First-principles data

| crystal | system | functional | remark | result |
|---|---|---|---|---|
| Si$_{0.5}$Ge$_{0.5}$(100)-(2×1) with one H per dimer atom | etch step Cl2(g) → Cl (on a further Ge) + Cl (on a further Si), with the surface's Si-Ge parted (the first reaction of Cl2 near the Si-Ge dimer bond of (*Ge)2(*GeH)SiH), starting geometry around one Ge atom: Ge-H bond of 1.54 Å, Ge-Si bonds of 2.40, 2.41 and 2.44 Å, in a cell of 1.22 nm² | transition-state theory on RPBE//r²SCAN+rVV10 | r2SCAN+rVV10 missed its lab check on barriers; another bond may react more easily; one random arrangement of the alloy | log10 of the gas-surface reaction rate per open site in s⁻¹ at 1 Torr and 25 °C, gas phase as the initial state -5.7; log10 of the gas-surface reaction rate per open site in s⁻¹ at 1 Torr and 250 °C, gas phase as the initial state -2.2; log10 of the gas-surface reaction rate per open site in s⁻¹ at 1 Torr and 600 °C, gas phase as the initial state -0.2 |
| Si(110), with one H on each top Si atom | etch step (*Si)(*SiH)2SiBr + HF(g) → (*Si)(*SiH)SiBrF + *SiH2 (HF breaking the Si-Si chain bond), 1.25 nm² cell | transition-state theory on HSE06-D3(BJ)//r²SCAN+rVV10 | r2SCAN+rVV10 missed its lab check on barriers | log10 of the elementary-step rate per free surface site in s⁻¹ from the gas at p = 1 Torr and T = 25 °C -33.1; log10 of the elementary-step rate per free surface site in s⁻¹ from the gas at p = 1 Torr and T = 250 °C -17.6; log10 of the elementary-step rate per free surface site in s⁻¹ from the gas at p = 1 Torr and T = 600 °C -9.3; log10 k (k in s⁻¹, reaction from the adsorbed state, 25 °C) -27.3; log10 k (k in s⁻¹, reaction from the adsorbed state, 250 °C) -10.6 |
| SiO$_2$(101) surface in the α-cristobalite phase with a silanol number of 4.9 OH/nm² (single silanols) | etch step (*O)3SiCl + HF(g) → (*O)2SiClF + *OH (HF breaking the Si-O back bond), simulation box with 1.63 nm² in-plane area | transition-state theory on HSE06-D3(BJ)//r²SCAN+rVV10 with a CCSD(T) cluster correction | r2SCAN+rVV10 missed its lab check on barriers | log10 of the elementary-step rate per free surface site in s⁻¹ from the gas at p = 1 Torr and T = 25 °C -17.4; log10 of the elementary-step rate per free surface site in s⁻¹ from the gas at p = 1 Torr and T = 250 °C -8.9; log10 of the elementary-step rate per free surface site in s⁻¹ from the gas at p = 1 Torr and T = 600 °C -4.4; log10 k (k in s⁻¹, reaction from the adsorbed state, 25 °C) -16.5; log10 k (k in s⁻¹, reaction from the adsorbed state, 250 °C) -4.1; log10 k (k in s⁻¹, reaction from the adsorbed state, 600 °C) 2.4 |
| amorphous HfO2 with 6.7 F per nm² | ligand transfer F* + SiHCl(CH3)2 → H* + SiFCl(CH3)2, which hands H to a top Hf atom (originally bonded to 5 F and 1 O), 1.19 nm² cell | transition-state theory on r²SCAN+rVV10 | this method missed its lab check on barriers; a higher saddle may lie on the way; one patch of a glass that a learned potential made; the barrier may be largely the molecule's release from another site; the products lie above the transition state; the surface is metastable, as it has a lower form | log10 of the gas-surface reaction rate per open site in s⁻¹ at 1 Torr and 150 °C, gas phase as the initial state -5.9; log10 of the gas-surface reaction rate per open site in s⁻¹ at 1 Torr and 250 °C, gas phase as the initial state -4.8; log10 of the gas-surface reaction rate per open site in s⁻¹ at 1 Torr and 350 °C, gas phase as the initial state -4.0; log10 of the surface reaction rate constant in s⁻¹ at 150 °C, from the adsorbed state -5.2; log10 of the surface reaction rate constant in s⁻¹ at 250 °C, from the adsorbed state -2.0; log10 of the surface reaction rate constant in s⁻¹ at 350 °C, from the adsorbed state 0.2 |
| adsorbate-free GaAs(110) | reaction PH3(g) → PH2* + H* (dissociative adsorption; PH2 goes to the Ga atom and H to the As atom) at two top atoms that surface each other across a trough (bare Ga and bare As), slab model with a 1.35 nm² lateral cell | transition-state theory on rev-vdW-DF2//r²SCAN+rVV10 | r2SCAN+rVV10 missed its lab check on barriers | common logarithm of the barrier-crossing frequency per free site, in s⁻¹, from the gas at 1 Torr and 400 °C 2.4; common logarithm of the barrier-crossing frequency per free site, in s⁻¹, from the gas at 1 Torr and 550 °C 2.4; common logarithm of the barrier-crossing frequency per free site, in s⁻¹, from the gas at 1 Torr and 700 °C 2.4; log10 of the surface reaction rate constant in s⁻¹, starting from the adsorbed state, at 400 °C 8.2; log10 of the surface reaction rate constant in s⁻¹, starting from the adsorbed state, at 550 °C 9.0; log10 of the surface reaction rate constant in s⁻¹, starting from the adsorbed state, at 700 °C 9.5 |
| clean silicon (001) 2×1 surface with one antimony atom in the nearest like top-layer site not bonded to the site | reaction AsH3(g) → AsH2* + H* (dissociative adsorption) at the two atoms of one dimer (bare Si and bare Si), slab model with a 2.36 nm² lateral cell | transition-state theory on r²SCAN+rVV10 | this method missed its lab check on barriers | common logarithm of the barrier-crossing frequency per free site, in s⁻¹, from the gas at 1 Torr and 600 °C 4.5; common logarithm of the barrier-crossing frequency per free site, in s⁻¹, from the gas at 1 Torr and 800 °C 4.2; common logarithm of the barrier-crossing frequency per free site, in s⁻¹, from the gas at 1 Torr and 1000 °C 4.0; log10 of the surface reaction rate constant in s⁻¹, starting from the adsorbed state, at 400 °C 9.1; log10 of the surface reaction rate constant in s⁻¹, starting from the adsorbed state, at 600 °C 9.9; log10 of the surface reaction rate constant in s⁻¹, starting from the adsorbed state, at 800 °C 10.4 |
| Ge(100)-(2×1):Br with one Br per dimer atom | etch step (*Ge)2GeBr2 + HBr(g) → (*Ge)GeBr3 + *GeH (HBr breaking the Ge-Ge back bond; once the site has reacted with 1 Br2), simulation box with 1.28 nm² in-plane area | transition-state theory on RPBE//r²SCAN+rVV10 | r2SCAN+rVV10 missed its lab check on barriers; includes the strain of a crowded layer; one ligand starts as a bridge to another atom; other bonds change too | log10 of the elementary-step rate per free surface site in s⁻¹ from the gas at p = 1 Torr and T = 25 °C -41.4; log10 of the elementary-step rate per free surface site in s⁻¹ from the gas at p = 1 Torr and T = 250 °C -22.6; log10 of the elementary-step rate per free surface site in s⁻¹ from the gas at p = 1 Torr and T = 600 °C -12.4 |
| 2×1 reconstruction of the clean Si(001) surface | reaction SiH4(g) → SiH3* + H* (dissociative adsorption; SiH3 goes to the P atom and H to the Si atom) at the two atoms of one dimer (bare Si and bare P), slab model with a 2.36 nm² lateral cell | transition-state theory on RPBE//r²SCAN+rVV10 | r2SCAN+rVV10 missed its lab check on barriers | common logarithm of the barrier-crossing frequency per free site, in s⁻¹, from the gas at 1 Torr and 400 °C -1.8; common logarithm of the barrier-crossing frequency per free site, in s⁻¹, from the gas at 1 Torr and 600 °C -0.6; common logarithm of the barrier-crossing frequency per free site, in s⁻¹, from the gas at 1 Torr and 800 °C 0.1; common logarithm of the barrier-crossing frequency per free site, in s⁻¹, from the gas at 1 Torr and 1000 °C 0.7 |